LaSrSeS in R3m, no. 160 by r2SCAN+rVV10 → electric field gradient V<sub>zz</sub> at Sr -0.54 ×10²¹ V/m², η<sub>Q</sub>(Sr) 0.00, size of the Sr NMR quadrupolar coupling C<sub>Q</sub> 4.00 MHz, highest-frequency Sr NQR line 0.667 MHz, electric field gradient V<sub>zz</sub> at La -0.08 ×10²¹ V/m², η<sub>Q</sub>(La) 0.00
K2CaMgBi2 in P-4m2 by r2SCAN+rVV10 → electric field gradient V<sub>zz</sub> at Bi -41.9 ×10²¹ V/m², η<sub>Q</sub>(Bi) 0.57, size of the Bi NMR quadrupolar coupling C<sub>Q</sub> 427 MHz, highest-frequency Bi NQR line 69.3 MHz
Ru<sub>3</sub>TiO<sub>8</sub> in Immm, no. 71 by r²SCAN → electric field gradient V<sub>zz</sub> at Ti 3.32 ×10²¹ V/m², η<sub>Q</sub>(Ti) 0.41, size of the Ti NMR quadrupolar coupling C<sub>Q</sub> 19.8 MHz, highest-frequency Ti NQR line 4.18 MHz
Ga<sub>3</sub>Pb<sub>3</sub>Ge<sub>2</sub>SbO<sub>14</sub> in P321, no. 150 by r²SCAN → electric field gradient V<sub>zz</sub> at Ge -6.02 ×10²¹ V/m², η<sub>Q</sub>(Ge) 0.00, size of the Ge NMR quadrupolar coupling C<sub>Q</sub> 28.5 MHz, highest-frequency Ge NQR line 4.75 MHz, electric field gradient V<sub>zz</sub> at Sb -3.74 ×10²¹ V/m², η<sub>Q</sub>(Sb) 0.00
PmSCl in P2<sub>1</sub>/c, no. 14 by r2SCAN+rVV10 → electric field gradient V<sub>zz</sub> at S -0.98 ×10²¹ V/m², η<sub>Q</sub>(S) 0.94, size of the S NMR quadrupolar coupling C<sub>Q</sub> 1.65 MHz, highest-frequency S NQR line 0.939 MHz, electric field gradient V<sub>zz</sub> at Cl -4.86 ×10²¹ V/m², η<sub>Q</sub>(Cl) 0.78
SrZnGaAl2 in I4mm by r²SCAN → electric field gradient V<sub>zz</sub> at Sr 2.24 ×10²¹ V/m², η<sub>Q</sub>(Sr) 0.00, size of the Sr NMR quadrupolar coupling C<sub>Q</sub> 16.5 MHz, highest-frequency Sr NQR line 2.76 MHz, electric field gradient V<sub>zz</sub> at Zn -2.00 ×10²¹ V/m², η<sub>Q</sub>(Zn) 0.00
Sc2TiNiCu2Al3 in Amm2 by r²SCAN → electric field gradient V<sub>zz</sub> at Cu 3.49 ×10²¹ V/m², η<sub>Q</sub>(Cu) 0.18, size of the Cu NMR quadrupolar coupling C<sub>Q</sub> 18.6 MHz, highest-frequency Cu NQR line 9.34 MHz
Zn<sub>2</sub>Au<sub>2</sub>AgMg in P-3m1, no. 164 by r²SCAN → electric field gradient V<sub>zz</sub> at Mg -0.60 ×10²¹ V/m², η<sub>Q</sub>(Mg) 0.00, size of the Mg NMR quadrupolar coupling C<sub>Q</sub> 2.89 MHz, highest-frequency Mg NQR line 0.867 MHz, electric field gradient V<sub>zz</sub> at Ag 1.50 ×10²¹ V/m², η<sub>Q</sub>(Ag) 0.00
Ga<sub>2</sub>Co<sub>2</sub>Y in P4/nmm, no. 129 by r²SCAN → electric field gradient V<sub>zz</sub> at Y 1.54 ×10²¹ V/m², η<sub>Q</sub>(Y) 0.00
Ag<sub>5</sub>LaF<sub>8</sub> in I-4m2, no. 119 by r²SCAN → electric field gradient V<sub>zz</sub> at La -2.68 ×10²¹ V/m², η<sub>Q</sub>(La) 0.00, size of the La NMR quadrupolar coupling C<sub>Q</sub> 13.3 MHz, highest-frequency La NQR line 2.86 MHz
MnSr<sub>4</sub>N<sub>4</sub> in P-1, no. 2 by r²SCAN → electric field gradient V<sub>zz</sub> at Mn -1.13 ×10²¹ V/m², η<sub>Q</sub>(Mn) 0.83, size of the Mn NMR quadrupolar coupling C<sub>Q</sub> 9.00 MHz, highest-frequency Mn NQR line 2.45 MHz
Sc<sub>2</sub>CoO<sub>4</sub> in Fd-3m, no. 227 by r2SCAN+U → electric field gradient V<sub>zz</sub> at Co -0.011 ×10²¹ V/m², η<sub>Q</sub>(Co) 0.57, size of the Co NMR quadrupolar coupling C<sub>Q</sub> 0.107 MHz, highest-frequency Co NQR line 0.022 MHz, electric field gradient V<sub>zz</sub> at Sc -0.96 ×10²¹ V/m², η<sub>Q</sub>(Sc) 0.01
NbWIr6 in P4/mmm by r²SCAN → electric field gradient V<sub>zz</sub> at Nb -0.52 ×10²¹ V/m², η<sub>Q</sub>(Nb) 0.00, size of the Nb NMR quadrupolar coupling C<sub>Q</sub> 4.02 MHz, highest-frequency Nb NQR line 0.670 MHz, electric field gradient V<sub>zz</sub> at W 0.56 ×10²¹ V/m², η<sub>Q</sub>(W) 0.00
Ni<sub>3</sub>Mn<sub>3</sub>As<sub>2</sub>P in P-62m, no. 189 by r²SCAN → electric field gradient V<sub>zz</sub> at Mn 1.76 ×10²¹ V/m², η<sub>Q</sub>(Mn) 0.92, size of the Mn NMR quadrupolar coupling C<sub>Q</sub> 14.1 MHz, highest-frequency Mn NQR line 3.77 MHz, electric field gradient V<sub>zz</sub> at Ni 1.13 ×10²¹ V/m², η<sub>Q</sub>(Ni) 0.75
Al<sub>3</sub>NiLa in I4mm, no. 107 by r²SCAN → electric field gradient V<sub>zz</sub> at La 7.59 ×10²¹ V/m², η<sub>Q</sub>(La) 0.00, size of the La NMR quadrupolar coupling C<sub>Q</sub> 37.8 MHz, highest-frequency La NQR line 8.10 MHz, electric field gradient V<sub>zz</sub> at Ni 1.44 ×10²¹ V/m², η<sub>Q</sub>(Ni) 0.00
CuAg<sub>7</sub>F<sub>12</sub> in P-1, no. 2 by r2SCAN+U → electric field gradient V<sub>zz</sub> at Cu -19.9 ×10²¹ V/m², η<sub>Q</sub>(Cu) 0.23, size of the Cu NMR quadrupolar coupling C<sub>Q</sub> 106 MHz, highest-frequency Cu NQR line 53.3 MHz